Simulation summary

bare ruthenium(0001), reaction RuO4 → RuO3* + O* at a full inhibitor layer of HCOOH (bound by HCOOH → CHO2* + ½ H2; 7.6 per nm²), surface cell area 1.57 nm²
functional: rev-vdW-DF2//r²SCAN+rVV10
remark: not checked against measurements; other bonds change too
reaction energy from the separated reactants to the adsorbed products: -0.45 eV